Within Boltzmann equation in PET-MAD, on a structure that the potential relaxed and DFT didn't, TaRbTeO6 (P4122) (temperature: 300) is found to have a mean lattice thermal conductivity κL at 300 K (BTE, machine learning potential) of 1.76 W m-1 K-1, a lattice thermal conductivity along the most conductive direction at 300 K from the Boltzmann transport equation with a machine-learned potential of 1.83 W m-1 K-1, a lowest directional lattice thermal conductivity at 300 K from the Boltzmann transport equation with a machine-learning interatomic potential of 1.73 W m-1 K-1, a κL anisotropy (max/min) at 300 K from the phonon BTE with an ML potential of 1.06, an orientation-averaged phonon thermal conductivity at 300 K excluding phonon-isotope scattering (BTE with MLIP force constants) of 1.77 W m-1 K-1 and a MLIP-BTE average phonon linewidth normalized by frequency at 300 K of 2.78 %.